First-principles data

- Bi2Ti3O9 in P3c1: r2SCANh formation energy per atom -2.6 eV atom⁻¹
- monoclinic HfSnO<sub>4</sub> in P2/c, monoclinic: Boltzmann equation in r2SCAN fractional contribution of intermode tunnelling to κ<sub>ph</sub> at T = 300 K from the phonon Boltzmann equation in r2SCAN 1.94 %, κ<sub>L</sub>,max/κ<sub>L</sub>,min at 300 K (r2SCAN, BTE) 1.50, lowest principal lattice thermal conductivity at 300 K from the phonon Boltzmann equation with r2SCAN force constants 12.52 W/mK, ⟨Γ/ω⟩ (phonon BTE, r2SCAN, 300 K) 1.09 %, κ<sub>l</sub>,avg (300 K, phonon BTE, r2SCAN) 15.89 W/mK, direction-averaged κ<sub>L</sub> (r2SCAN, 300 K, 20 nm grains) 5.3 W/mK
- orthorhombic AgCu<sub>3</sub>Pd<sub>2</sub>O<sub>6</sub> in Pmna, orthorhombic: DFT (r2SCAN) bulk modulus K 160 GPa
- tetragonal CuAu<sub>3</sub>Ga<sub>2</sub>Al<sub>2</sub>Te<sub>8</sub> in P-4, tetragonal, temperature: 600, bands: hse06, doping: 19: Boltzmann transport at a constant relaxation time (r2SCAN's bands fitted to HSE06's, with spin-orbit coupling) S (n<sub>e</sub> = 10¹⁹ cm⁻³, T = 600 K, constant τ) -118 uV/K, electron inertial (conductivity) effective mass at 600 K for n = 10¹⁹ cm⁻³ 0.12 m0, complexity factor at 600 K under 10¹⁹ cm⁻³ electron doping 0.8, (S²σ)_max for electron doping (CRTA, τ = 10 fs, T = 600 K) 3.4 μW/(cm K²), peak thermoelectric power factor (PF) for electrons along the most favorable axis at 600 K with a constant relaxation time of 10 fs 3.4 μW/(cm K²), ratio of the maximum n-type power factor along the best axis to the worst-axis power factor at the same carrier concentration and 600 K 1.0
- skutterudite Co<sub>2</sub>Sn<sub>3</sub>Se<sub>3</sub>, (10-11) facet, spin polarization neglected: DFT (r2SCAN) work function Φ 4.5 eV
- Zr2Mo2C3 in C2/m: DFT (r2SCAN) volume 13 A^3/atom
- Tl3TaTe4 in I-43m: r2SCAN+rVV10 density 7.61 g/cc, formation energy ΔE<sub>cp</sub> relative to the most competing phases 14 meV per atom, E<sub>coh</sub> per atom 3.53 eV atom⁻¹
- Sr2PdO3 in Immm: r2SCAN with independent particles and HSE06's gap, at long wavelengths independent-particle birefringence Δn in the long-wavelength limit 0.196, zero-frequency IPA refractive index n(0) 2.14
- ZnSc2O4 in Fd-3m: an optimally tuned hybrid (PBE-based) tuned amount of Fock exchange in the short range 26.9 %, ⟨r²⟩ − ⟨r⟩² of the Wannier function used for tuning 1.09 Å²
- rhombohedral Ru<sub>4</sub>Te<sub>7</sub>Se in R3, rhombohedral: hybrid DFT (HSE06) formation energy per atom -0.6 eV atom⁻¹
- Cs2HgSiTe4 in C2: an optimally tuned hybrid with spin-orbit coupling calculated energy gap 2.3 eV
- trigonal LiBAs in P-3m1, trigonal: DFT (r2SCAN) net magnetic moment μ 0.0 μB/atom
- tetragonal NaCu<sub>5</sub>V<sub>2</sub>S<sub>8</sub> in P-42m, tetragonal: DFT (r2SCAN) density 3.43 g/cc, formation energy ΔE<sub>cp</sub> relative to the most competing phases 15 meV per atom, E<sub>coh</sub> per atom 4.14 eV atom⁻¹
- trigonal Y<sub>4</sub>BiTe<sub>4</sub> in P-3m1, trigonal: r2SCAN+rVV10 transport spin polarization (negative if minority spins dominate) 0.00 %, rms electron velocity at the Fermi level 5.68 10⁵ m/s, smallest principal plasma frequency 0.38 eV, product of bulk resistivity and electron mean free path 56.9 10⁻¹⁶ Ω m², (ρλ)_min (best transport axis) 38.3 10⁻¹⁶ Ω m², free-carrier plasma frequency along the direction where it is highest 2.71 eV
- rhombohedral Ti<sub>2</sub>CoRu<sub>2</sub>IrAl<sub>2</sub> in R3m, rhombohedral: DFT (r2SCAN) density 9.30 g/cc, formation energy ΔE<sub>cp</sub> relative to the most competing phases 7 meV per atom, E<sub>coh</sub> per atom 6.03 eV atom⁻¹
- trigonal SnBi<sub>2</sub>Sb<sub>2</sub> in P-3m1, trigonal, (0001) facet: DFT (r2SCAN) work function Φ 3.6 eV